Computed values

otherwise clean Si(001)-2×1 with an in-plane strain of +3.0%, reaction GeH3* → GeH2* + H* (decomposition of an adsorbed fragment; the group's H moves to a surface Si atom that is two bonds from its site, and its Ge atom bonds to a surface Si atom that is bonded to its site) at the two atoms of one dimer (Si-GeH3 and Si-H), 2.51 nm² cell; rev-vdW-DF2//r2SCAN+rVV10 (remark: r2SCAN+rVV10 missed its lab check on barriers; a bare dimer is flat rather than buckled in some state; on this stretched face a flat dimer may be lower; the path was followed in a higher electronic state); reaction barrier 0.56 eV; backward reaction barrier 0.53 eV
α-cristobalite SiO2(101) surface with 4.9 single silanols/nm², etch step (*O)3TiF + HF(g) + H2O(g) → (*O)2TiF2···*OH + H2O(g) (HF adding across the Ti-O back bond, with H2O as the proton's relay; Ti in place of the reacting Si atom), 1.63 nm² cell; rev-vdW-DF2//r2SCAN+rVV10 (remark: r2SCAN+rVV10 missed its lab check on barriers; a lower adsorbed state, with the proton already passed, may exist); reaction barrier measured from the adsorbed initial state 0.19 eV